Calculated properties

According to r2SCAN, PdScF6 (P-1) has an electron mass (at 9° from c) of 4.2 m_e and an electron mass (at 10° from a) of 5.4 m_e.

At the r2SCAN+rVV10 level, Cd2SeS (P3m1, trigonal) shows an electron mass (in the ab plane) of 0.14 m_e and an electron mass (along c) of 0.13 m_e.

According to r2SCAN+rVV10, Ga2TeSeS (Cc) has an electron mass (at 4° from the normal to the ab plane) of 0.14 m_e, an electron mass (at 4° from a) of 0.23 m_e and an electron mass (along b) of 0.30 m_e.

At the r2SCAN+rVV10 level, Ag2GeTe2Se (Cmc21, orthorhombic) shows an electron mass (along c) of 0.059 m_e, an electron mass (along a) of 0.12 m_e and an electron mass (along b) of 0.13 m_e.

At the r2SCAN+rVV10 level, Hg2RuBr8 (P-1) shows an electron mass (at 2° from c) of 2.1 m_e and an electron mass (at 2° from a) of 3.2 m_e.

According to r2SCAN+U, CaTiVP3O12 (Cc, monoclinic) has an electron mass (at 4° from the normal to the ab plane) of 16 m_e, an electron mass (at 4° from a) of 22 m_e and an electron mass (along b) of 38 m_e.

According to r2SCAN+rVV10, RbAuS3 (C2/c) has an electron mass (at 3° from [101]) of 0.49 m_e, an electron mass (along b) of 0.99 m_e and an electron mass (at 11° from [10−1]) of 1.2 m_e.

At the r2SCAN+rVV10 level, CuAg2CeCl8 (P-1, triclinic) shows an electron mass (at 20° from [01−1]) of 20 m_e and an electron mass (at 10° from [011]) of 44 m_e.